Calculated properties

crystal & system & theory & remark & H(298 K) − ΣH(free reactants, 298 K) [kJ/mol] \\
\hline
the reactant complex of the gas-phase reaction MoH2Cp2 + Si(OCH3)(OSiH3)3 → MoH(CH3O)Cp2 + SiH(OSiH3)3 & singlet; second reactant: a molecular model of a methoxy group; surface modeled: silica & PBE0-D3(BJ)//ωB97X-D3(BJ) & not checked against measurements & -32.4 \\
product complex of the gas-phase abstraction WH2Cp2 + F → WHCp2 + HF & 2S+1 = 2 & ωB97M-V//ωB97X-D3(BJ) & not checked against measurements; strong spin-orbit coupling is left out & -298.5 \\
pre-reaction complex of the gas-phase ligand exchange MoH(O)$_2$Cl + BH$_3$ → MoH$_2$(O)$_2$ + BH$_2$Cl & total electron spin 0 & PBE0-D3(BJ)//ωB97X-D3(BJ) & not checked against measurements & -156.2 \\
the reactant complex of the gas-phase protolysis Al(CH3CH(CH3)O)(CH3)(NH2) + NH3 → Al(CH3CH(CH3)O)(NH2)2 + CH4 & singlet & ωB97M-V//ωB97X-D3(BJ) & not checked against measurements & -93.6 \\
product complex of the gas-phase ligand exchange Ti(N(CH3)2)2Cl2 + Al(CH3)3 → Ti(N(CH3)2)2(CH3)Cl + Al(CH3)2Cl & total electron spin 0 & PW6B95-D3(BJ)//ωB97X-D3(BJ) & not checked against measurements & -100.1 \\
pre-reaction complex of the gas-phase ligand exchange In(CH$_3$)$_2$F + Al(CH$_3$)$_3$ → In(CH$_3$)$_3$ + Al(CH$_3$)$_2$F & total electron spin 0 & r2SCAN-D4//ωB97X-D3(BJ) & not checked against measurements & -44.5 \\
reactant complex of the gas-phase ligand exchange YCp3 + AlH3 → YHCp2 + AlH2Cp & total electron spin 0 & PW6B95-D3(BJ)//ωB97X-D3(BJ) & not checked against measurements & -55.0 \\
product complex of the gas-phase ligand exchange Al(CH3CH(CH3)O)(CH3)2 + GeH4 → AlH(CH3)2 + GeH3OCH(CH3)2 & total electron spin 0 & ωB97M-V//ωB97X-D3(BJ) & not checked against measurements & 18.8 \\
reactant complex of the gas-phase abstraction Rh(Me-amd)(CO)2 + Br → Rh(CH3NC(CH3)NCH2)(CO)2 + HBr & doublet; Me-amd: N,N'-dimethylacetamidinate & PW6B95-D3(BJ)//ωB97X-D3(BJ) & not checked against measurements & -140.2 \\
precursor complex for the gas-phase TaI$_5$ + GeH$_2$ → Ta(GeH$_2$I)I$_4$ insertion & total electron spin 0 & ωB97M-V//ωB97X-D3(BJ) & not checked against measurements & -129.8 \\
pre-reaction complex of the gas-phase silylation MoBr$_4$ + Si$_2$Cl$_6$ → Mo(SiCl$_3$)Br$_3$ + SiBrCl$_3$ & triplet state & r2SCAN-D4//ωB97X-D3(BJ) & not checked against measurements & -9.2 \\
the product complex of the gas-phase protolysis Si(OCH3)3(OH) + H2O → Si(OCH3)2(OH)2 + CH3OH & singlet & r2SCAN-D4//ωB97X-D3(BJ) & not checked against measurements & -34.0 \\
the reactant complex of the gas-phase insertion MoF5 + SiF2 → Mo(SiF3)F4 & doublet & ωB97M-V//ωB97X-D3(BJ) & not checked against measurements & -66.4 \\
the reactant complex of the gas-phase oxidative addition CoCl2 + HI → CoHCl2I & quartet & ωB97M-V//ωB97X-D3(BJ) & not checked against measurements & -35.8 \\
the reactant complex of the gas-phase ligand exchange WO(CH3)Cl3 + Al(CH3)3 → WO(CH3)2Cl2 + Al(CH3)2Cl & singlet & PBE0-D3(BJ)//ωB97X-D3(BJ) (ωB97X-V for some structures) & not checked against measurements & -42.8 \\
product complex of the gas-phase protolysis Ir(acac)(CO)2 + (CH3)3CNH2 → Ir((CH3)3CNH)(CO)2 + Hacac & singlet; Hacac: acetylacetone (enol), acac: acetylacetonate & PBE0-D3(BJ)//ωB97X-D3(BJ) & not checked against measurements & 77.6 \\